First-principles data

| compound | symmetry | case | functional | remark | E_f [eV] |
|---|---|---|---|---|---|
| CHfSbZr | P6₃mc, no. 186 | V_Hf⁰, 32-atom cell, μ_i = μ_i(pure element) | PET-MAD-S 1.6 (machine-learned potential) | - | 3.92 |
| Ti2CuAl3 | R-3m | neutral Cu vacancy, 48-atom cell, from the pure elements | DFT (PBEsol) | - | 1.81 |
| CoGe₄Mo | Pmc2₁, no. 26 | V_Mo⁰, 24-atom cell, μ_i = μ_i(pure element) | HSE06 hybrid DFT | doubtful: it includes the strain energy of another functional's geometry | 1.82 |
| Ag₂Al₂Ba | I4/mmm, no. 139 | V_Ag⁰, 25-atom cell, μ_i = μ_i(pure element) | DFT-LDA | doubtful: it includes the strain energy of another functional's geometry | 1.18 |
| Sr5Cu3 | Fmmm | neutral Cu vacancy (8-fold site), 32-atom cell, Cu-rich | SOGGA11 | doubtful: it includes the strain energy of another functional's geometry | 0.53 |
| CuO₅Ti₂ | C2/c, no. 15 | V_Cu⁰, 32-atom cell, μ_i = μ_i(pure element) | HSE06 hybrid DFT | doubtful: it includes the strain energy of another functional's geometry | 4.45 |
| BaCu | R-3m, no. 166 | V_Ba⁰, 28-site supercell, μ_Ba at the Ba-rich limit | HSE06 hybrid DFT | doubtful: it includes the strain energy of another functional's geometry | 1.73 |
| AlC₂Hf₃ MAX phase | P6₃/mmc, no. 194 | V_Hf⁰ (3-fold site), 36-atom cell, μ_i = μ_i(pure element) | HSE06 hybrid DFT | doubtful: it includes the strain energy of another functional's geometry | 6.12 |
| Cu₄PdY₅ | P4/mmm, no. 123 | V_Pd⁰, 40-atom cell, μ_i = μ_i(pure element) | PET-OMat-S (machine-learned potential) | - | 2.09 |
| In₆La₅Sr | Immm, no. 71 | Inᵢ⁰, 24-atom cell, μ_i = μ_i(pure element) | r2SCAN+SOC | doubtful: it includes the strain energy of another functional's geometry | 1.25 |
| Fe₇Ni | I4/mmm, no. 139 | V_Fe⁰ (site 1 of 3), 32-site supercell, μ_Fe at the Fe-rich limit | r2SCAN+rVV10 | - | 1.69 |
| LaMg₉Y₂ | C2/m, no. 12 | V_Mg⁰ (site 2 of 3), 36-atom cell, μ_i = μ_i(pure element) | optB88-vdW | doubtful: it includes the strain energy of another functional's geometry | 0.80 |
| AuPd₁₄Zr | P4/mmm, no. 123 | V_Pd⁰ (site 1 of 5), 32-atom cell, μ_i = μ_i(pure element) | r2SCAN meta-GGA | - | 1.70 |
| In3S4 | P-1 | neutral B interstitial, 35-atom cell, In-rich | mBEEF | doubtful: it includes the strain energy of another functional's geometry | 1.51 |
| Co₄FeHf | F-43m, no. 216 | Fe_Hf⁰, 24-atom cell, μ_i = μ_i(pure element) | r2SCAN meta-GGA | - | 1.54 |
| Cu₃MgSr₃ | P2₁/m, no. 11 | V_Cu⁰ (9-fold site), 28-atom cell, μ_i = μ_i(pure element) | SG4 | doubtful: it includes the strain energy of another functional's geometry | 0.05 |
| MgSn₉Y₂ | P4/mmm, no. 123 | Hᵢ⁰, 24-atom cell, μ_i = μ_i(pure element) | BEEF-vdW | doubtful: it includes the strain energy of another functional's geometry | 0.90 |
| GaMgPt₅ | P4/mmm, no. 123 | Bᵢ⁰, 28-atom cell, μ_i = μ_i(pure element) | DFT (PBEsol) | - | -0.72 |
| Ta2NbWC3 | R3m | neutral W-on-Ta antisite (3-fold site), 28-atom cell, from the pure elements | r2SCAN meta-GGA | - | 0.89 |
| GeSi₉Sn₂ | P1, no. 1 | Ge_Si⁰ (site 6 of 9), 24-atom cell, μ_i = μ_i(pure element) | SevenNet-0 (machine-learned potential) | - | -0.05 |
| Hf₃N₂Ti | Amm2, no. 38 | V_N⁰ (next to 4 Hf and 2 Ti), 24-atom cell, μ_i = μ_i(pure element) | PET-OMAD-S (machine-learned potential) | - | 4.39 |
| AgRuSc₄ | P4/mmm, no. 123 | Ag_Sc⁰ (next to 4 Ag and 9 Sc), 24-atom cell, μ_i = μ_i(pure element) | r2SCAN meta-GGA | - | -0.04 |
| HfS₂SnTe₂ | P3m1, no. 156 | Te_Sn⁰ (next to 6 Te), 36-atom cell, μ_i = μ_i(pure element) | rev-vdW-DF2 | doubtful: it includes the strain energy of another functional's geometry | 0.46 |
| Al₃Co₃Si | R-3m, no. 166 | Si_Co⁰, 28-atom cell, μ_i = μ_i(pure element) | r2SCAN meta-GGA | - | 2.43 |
| Ru3Ge7 | Im-3m | neutral Ru vacancy, 40-atom cell, Ge-rich | DFT (PBEsol) | - | 0.90 |
| Ag₃Bi₂CsRb₂ | R-3m, no. 166 | V_Rb⁰, 32-atom cell, μ_i = μ_i(pure element) | r2SCAN+SOC | doubtful: it includes the strain energy of another functional's geometry | 1.79 |
| Pb₇Se₄Te₃ | Cm, no. 8 | Teᵢ⁰, 42-atom cell, μ_i = μ_i(pure element) | AM05 | doubtful: it includes the strain energy of another functional's geometry | 1.61 |
| HC2N3 | Cmc21 | neutral H vacancy, 48-atom cell, from the pure elements | HSE06 hybrid DFT | - | 2.42 |
| MnCo2Sn | P4/mmm | neutral Co-on-Mn antisite, 32-atom cell, from the pure elements | PET-OMat-S (machine-learned potential) | - | 0.72 |
| Al₈As₃PSb₄ | Pm, no. 6 | V_Sb⁰ (site 4 of 4), 32-atom cell, μ_i = μ_i(pure element) | r2SCAN meta-GGA | - | 3.42 |
| Ag₅InSn | P4/mmm, no. 123 | V_Sn⁰, 28-atom cell, μ_i = μ_i(pure element) | r2SCAN meta-GGA | doubtful | 0.94 |
| Rh2Pt | I4/mmm | neutral Rh vacancy, 27-atom cell, Pt-rich | r2SCAN+SOC | - | 1.37 |